Computed values

At the LAK on r²SCAN geometries level, a Zn atom (bonded to 5 O; 3.78 Å from the defect) at interstitial H (charge -1; as a hydroxyl; nearest metals Ga at 2.5 Å, In at 2.7 Å, In at 2.8 Å, In at 3.2 Å and Ga at 3.2 Å) in amorphous indium gallium zinc oxide with an atomic ratio of In:Ga:Zn = 1:4:1 (remark: such values missed their lab check; a learned potential made the glass; metals trap two of the electrons, and in HSE06 such forms are almost never as stable as charge +1) shows a ⁶⁷Zn quadrupolar coupling constant C_Q of -29.5 MHz.
At the PBEsol on r²SCAN geometries level, the recoil ejection of Si(OH)2 from the surface of siloxane-bridged (0001) face of α-quartz SiO2, starting bare, with an added HF loading of 4.9 per nm² (kick along the outward normal to the group Si(OH)2 as a whole, which has 2 Si-O bonds to the surface and whose Si lies 1.32 Å below the highest atom, 1.44 nm² cell at 0 K) (remark: not checked against measurements) shows a neutral Si(OH)2 removal energy at frozen geometry of 11.46 eV.
According to r²SCAN, a Zn atom (bonded to 4 O; 2.83 Å from the defect) at an O vacancy with one H 2.0 Å away (charge -1; as H on metal; the missing O was bonded to 2 Ga and 2 Zn; the metals nearest to the vacant site are Ga at 1.5 Å, Zn at 1.6 Å, Ga at 2.0 Å, Zn at 2.7 Å and Zn at 2.8 Å) in non-crystalline Ga-Zn oxide of metal composition Ga:Zn = 2:1 (remark: not checked against measurements; a learned potential made the glass; metals trap two of the electrons; without the cell's charged background, about 0.2 eV higher per unit of positive charge; with the core hole its sign may differ) has an initial-state Zn 1s core-level shift (CLS) from the mean Zn binding energy in the defect-free film of 0.07 eV and a ΔEB(Zn 1s, initial state) with respect to the same site in the defect-free cell of 0.11 eV.
At the HISS level, H_i in a-In-Sn-Zn-O (In:Sn:Zn = 1:1:1) (150-atom sample no. 1) (remark: a learned potential made the glass; not checked against measurements) shows a conduction band minimum minus the (+1/-1) transition level from the lowest formation energy over sites in each charge state (only the hydride included for -1) of -0.95 eV and a +1/-1 transition level depth below the conduction band edge, from the global-minimum site of each charge state of -0.75 eV.
According to r²SCAN on r²SCAN+rVV10 geometries, a C atom (bonded to 2 H and C, and to 2 Co of the surface; one of 2 alike) of intact adsorbed C2H4 on adsorbate-free Co(0001) (coverage 1.19 per nm²) has a ground-state Bader charge of C of -0.35 e, a Q_Bader of C (final state, incl. core-hole charge) of -1.20 e and an increase in the adsorbate's Bader electron population with the core hole (an overestimate of the charge transfer) of 0.81.
According to r²SCAN, the point defect N(O) in rhombohedral perovskite lanthanum aluminum oxide (charge +3, C1 symmetry, local vibrational mode: the 2nd highest of 3 found about its light atoms) (remark: its lab check passed, but had no case like this) has a mode frequency (harmonic) of 900 cm-1, a localised-mode wavenumber in the harmonic approximation for ¹⁵N rather than ¹⁴N on the defect's N site of 894 cm-1 and an ω_harm (¹⁶O → ¹⁸O at a nearby O) of 872 cm-1.
At the RPBE level, tantalum disilicide (TaSi2) [#180] (C40 structure, in tension along [10-10], other stresses relaxed) (remark: the same calculation in r2SCAN missed its lab check) shows a tensile σ_ideal (first true-stress peak) of 22.8 GPa.
At the harmonic transition-state theory on rev-vdW-DF2 level, the reaction Ir(MeCp)(cod)* + O* → Ir(MeCp)* + cyclo[CH(O)CH2CH2CHCHCH2CH2CH]* on Ir(111) precovered with 7.4 O per nm² (1.61 nm² cell, cod: 1,5-cyclooctadiene) (remark: this method missed its lab check on clean surfaces' barriers; includes a transfer of charge that depends on the cell, and is probably overstated; DFT didn't follow the whole path; may be too fast, as any rise to the separated fragments isn't counted) shows a log10 k_fwd (s⁻¹ per site, unit coverages) at 200 °C of -12.5, a log10 k_fwd (s⁻¹ per site, unit coverages) at 300 °C of -7.9 and a log10 k_fwd (s⁻¹ per site, unit coverages) at 400 °C of -4.6.
According to r²SCAN, a •As≡Ga2Al dangling bond with an added Cl, near the Al2O3/GaAs(001) interface with As termination (1.0 Å into the GaAs from interface 2, the lower As-terminated (001) face of GaAs against Al2O3) (remark: one site in one model; the site was built around H, so may be tight; a lower structure may be missing; the passivant also bonds to other atoms; not checked against measurements) has an energy cost of removing the bound Cl as a free atom with the Fermi energy at the valence band edge Ev of GaAs of 1.55 eV, a Cl binding energy relative to the gas-phase atom (positive when bound, EF midway between the VBM and CBM of GaAs) of 1.97 eV and a binding energy with respect to free atomic chlorine for a Fermi level at the GaAs conduction-band edge (positive means favourable) of 2.27 eV.
At the r²SCAN level, an O atom (neighbours Ga at 1.82 Å (which has 4 O), Ga at 1.84 Å (5 O), Ga at 2.31 Å (5 O); 3.41 Å from the defect) at an O vacancy holding one H (charge +1; as H on metal; the missing O was bonded to 3 Ga; nearest metals Ga at 1.6 Å, Ga at 1.9 Å, Ga at 2.3 Å, Ga at 3.2 Å and Ga at 3.6 Å) in non-crystalline Ga-Zn oxide of metal composition Ga:Zn = 5:1 (remark: such values missed their lab check; a learned potential made the glass; includes a lasting rearrangement of the glass) shows an oxygen-17 quadrupolar coupling C_Q of 5.54 MHz and an electric-field-gradient (EFG) asymmetry η of 0.44.
According to LDA, AbbA–BccB–CbbC–BaaB-stacked 4L GaSe (sites lettered from the bottom, anions in capitals) (remark: not checked against measurements) has a lattice constant set equal to that of the freestanding monolayer of 3.706 angstrom, an electrostatic potential difference (vacuum above minus vacuum below) of -60.7 mV and an out-of-plane 2D polarization (positive upward) of -0.537 pC/m.
According to TASK on r²SCAN+rVV10 geometries, a shorted capacitor of tetragonal (P4mm) BaTiO3 (001) on SrO-ended SrRuO3(001) and under Pt(001) (17 cation planes thick, ending in TiO2, cubic perovskite SrRuO3 and fcc Pt strained to fit the film, abrupt single-domain model, polarized away from the top interface) (remark: the same calculation in HSE06 missed its lab check; sensitive to spin; a band edge is near the Fermi level in r2SCAN+rVV10, so carriers may spill into the film) has an electron injection barrier at the electrode from which the polarization points away of 0.53 eV, an electron Schottky barrier height with polarization pointing toward the interface of 0.29 eV, a p-type SBH (polarization away from the interface) of 2.09 eV and a depth of the valence-band maximum below the electrode Fermi level (P toward the interface) of 2.33 eV.